Calculated properties

Crystal; Symmetry; Method; Remark; E_form [eV atom⁻¹]
CdB₂O₄; I4/m; r²SCAN; -; -2.1
BiSeBr; P63mc; LDA; -; -0.7
Ta₂Ti₃; C2/m; MACE-MPA-0 (machine-learned potential); doubtful: it relaxed to a cell whose proportions differ from the given one's by over 8%; 0.1
Mo₃Hf₂Ta₃C₈; P2/m; MACE-MPA-0 (machine-learned potential); -; -0.5
Ga6P2BiSb3; P3m1; vdW-DF-C09; -; -0.1
Au4S3; I41/amd; GGA-PBEsol; -; 0.0
TaNbAsSb; Cm; WC; doubtful: it includes the strain energy of another functional's geometry; -0.3
LiTlTiF6; P312; SevenNet-0 (machine-learned potential); -; -3.0